We ran r²SCAN on rhombohedral Ag2MgO2 in #166 and found that its E_form is -1.09 eV/atom.